Computed values

KCo2Se2 in I4/mmm, tetragonal / r2SCAN (remark: doubtful: it relaxed to a cell whose proportions differ from the given one's by over 8%) / polycrystalline transverse sound velocity: 2.155 km/s / θD^el: 259.4 K
TaV2Ir3Rh3Co3 in P-1, triclinic / r2SCAN / polycrystalline transverse sound velocity: 3.518 km/s / θD^el: 494.1 K
BaPtGaPbGe in Aem2, orthorhombic / PBEsol / polycrystalline transverse sound velocity: 1.868 km/s / θD^el: 215.9 K
RhAg2Au6 in Immm, orthorhombic / PET-OMat-S (machine-learned potential) / polycrystalline transverse sound velocity: 1.267 km/s / θD^el: 164.9 K
Na2Li3RuO4 in C2 / SevenNet-0 (machine-learned potential) / polycrystalline transverse sound velocity: 2.657 km/s / θD^el: 387.7 K
In4SiCS2 in I-42m / PBEsol+D3 / polycrystalline transverse sound velocity: 2.404 km/s / θD^el: 282.2 K
CoPd2Pt2Ni4 in Imm2, orthorhombic / PET-OMat-S (machine-learned potential) / polycrystalline transverse sound velocity: 2.405 km/s / θD^el: 340.6 K
Ag6Ni2RhAu3 in Cmmm, orthorhombic / r2SCAN / polycrystalline transverse sound velocity: 1.661 km/s / θD^el: 222.0 K
NaCuZnSnS4 in I-4, tetragonal / LDA / polycrystalline transverse sound velocity: 2.123 km/s / θD^el: 257.7 K
ordered Ta0.25Nb0.75B in Pm-3m, cubic / PBEsol / polycrystalline transverse sound velocity: 4.375 km/s / θD^el: 631.2 K
La2Pt2NiPd7 in C2/m, monoclinic / r2SCAN / polycrystalline transverse sound velocity: 2.171 km/s / θD^el: 277.0 K
Sr3CaPt2Pd in R3m, rhombohedral / r2SCAN / polycrystalline transverse sound velocity: 1.728 km/s / θD^el: 191.1 K
SrCaMg8Ge6 in I4/mmm, tetragonal / MACE-MPA-0 (machine-learned potential) / polycrystalline transverse sound velocity: 2.740 km/s / θD^el: 321.2 K
ordered Ta2.75Nb0.25Cr in Pm-3m, cubic / PET-OMat-S (machine-learned potential) / polycrystalline transverse sound velocity: 1.483 km/s / θD^el: 196.5 K
Nb4Ru4CN3 in I4mm, tetragonal / PET-OMat-S (machine-learned potential) / polycrystalline transverse sound velocity: 3.867 km/s / θD^el: 555.9 K
Pt8AgAu in P2/m, monoclinic / EAM (force field) / polycrystalline transverse sound velocity: 1.581 km/s / θD^el: 214.4 K